Computed values

According to PBEsol, a neutral N vacancy (site 1 of 4) in InGa3N4 (P3m1) (32-atom cell, from the pure elements) has an energy of formation of 3.4 eV. At the PBE level, hexagonal FeTe (P63/mmc) shows an a of 4.118 Å and a cell parameter along the c axis of 5.063 Å. When it is measured, a = 3.8, c = 5.651 Å (NiAs type, 298 K). At the revTPSS level, a Si<sub>3</sub>Ge<sub>2</sub>Sn(11-20) slab (P3m1) (8.1 Å slab, dangling bonds saturated with H) shows a conduction band minimum below the vacuum level of 3.5 eV. According to r²SCAN, the (100) surface of Au2InSn (Pmn21) (8.1 Å film) has a work function of 4.3 eV. At the PBE level, In<sub>3</sub>PAsSb (Imm2) (remark: doubtful) shows a modulus of rigidity (Hill average) of 23.01 GPa, a modulus of elasticity (Hill average) of 59.29 GPa, a Poisson's ratio from the Hill-averaged bulk and shear moduli of 0.288, an empirically estimated Vickers hardness of 3.474 GPa, a polycrystalline longitudinal elastic wave velocity v<sub>l</sub> of 3.873 km s⁻¹ and a speed of sound (shear waves, polycrystal) of 2.112 km s⁻¹. At the optB88-vdW level, GaScN<sub>2</sub> (R-3m) shows a theoretical energy band gap of 1.5 eV. According to PBE, Pb<sub>5</sub>S<sub>4</sub>Se (Immm) (remark: doubtful) has an electron effective mass of 0.15 mₑ. According to GFN1-xTB (tight binding), SnW<sub>2</sub>TiS<sub>8</sub> (C2/m) has a density of states N(E) averaged over approximately E<sub>F</sub> ± 0.4 eV of 0.579 states/eV per atom, a modulus of rigidity (Hill average) of 24.24 GPa, a modulus of elasticity (Hill average) of 58.34 GPa, a max. Γ phonon freq. (computed cell) of 377.1 cm^-1, a Poisson's ratio from the Hill-averaged bulk and shear moduli of 0.203 and a polycrystalline longitudinal elastic wave velocity v<sub>l</sub> of 3.319 km s⁻¹. According to RPBE+D3, Al2PSb (C2) has a theoretical energy band gap of 0.7 eV. At the PBEsol level, a cubic AlAs(110) slab (thickness t = 8.0 Å) shows a specific surface energy of 0.8 J/m^2. According to PET-OMat-S (machine-learned potential), the (001) surface of Fe2N (Pbcn) (4.7 Å film) has a specific surface energy of 1.5 J/m^2. According to SCAN, a neutral vacancy on the indium sublattice in AlIn<sub>2</sub>P<sub>2</sub>Sb (P-3m1) (supercell of 24 atoms) has a density of states N(E) averaged over approximately E<sub>F</sub> ± 0.4 eV of 0.344 states/eV per atom. At the PBEsol level, NiPdPtFe (Pmmm) shows an a of 3.623 Å, a unit-cell parameter b of 3.786 Å and a cell parameter along the c axis of 3.805 Å. At the PET-MAD-S 1.6 (machine-learned potential) level, neutral antisite hafnium on the sulfur sublattice in Hf<sub>2</sub>CS (R-3m) (28-atom supercell, elemental reference states) shows an energy of formation of 8.9 eV. According to SCAN, the (001) surface of MnWO4 (P2/c) (10.0 Å film) has a conduction band minimum below the vacuum level of 4.3 eV. According to PBE, O substituting for N (site 4 of 4) in WMo7N8 (P2/m) (6.25% O) has a density of states N(E) averaged over approximately E<sub>F</sub> ± 0.4 eV of 0.474 states/eV per atom. At the PBEsol level, a Mo<sub>4</sub>W(010) slab (Fmmm) (thickness t = 4.4 Å) shows a density of states N(E) averaged over approximately E<sub>F</sub> ± 0.2 eV of 1.008 states/eV per atom. At the LDA level, the (11-20) surface of Al2O3 (R3m) (6.0 Å film) shows a conduction band minimum below the vacuum level of 2.9 eV. As measured, Al2O3 (phase not stated) has an electron affinity of 1.35 eV. At the r²SCAN level, silver at the palladium position in MgCu2-type Pd<sub>2</sub>Ba (substitution level 1/16) shows a substitutional energy of 0.8 eV. At the LAK level, a B4 MgO(10-10) slab (thickness t = 11.4 Å) (remark: doubtful: it includes the strain energy of another functional's geometry) shows a specific surface energy of 1.5 J/m^2. In the lab, MgO (Fm-3m) shows a mean surface energy of 1 J/m² (298 K, in vacuum). According to LDA, a nanosheet of SnSiS<sub>2</sub>Se<sub>2</sub> (remark: doubtful: the gap is so narrow that the bands may be crossed or inverted) has a theoretical energy band gap of 0.1 eV. At the r²SCAN level, Br substituting for S (site 2 of 2) in Mg3S2Se (P3m1) (1 in 8) shows a theoretical largest gap near E<sub>F</sub> of 2.878 eV and a theoretical E<sub>LUMO</sub> − E<sub>HOMO</sub> of 0.000 eV. At the PBEsol level, an Al<sub>2</sub>NP(11-20) slab (R3m) (thickness t = 3.4 Å) shows an average nearest-neighbor distance of 1.927 Å, a distance between the top and bottom atomic planes of the slab of 2.659 Å and a min. internuclear distance of 1.801 Å. According to rev-vdW-DF2, a nanosheet of BN (P-6m2) (2L) has a m<sub>h</sub>* (harmonic average over directions) of 1.311 mₑ.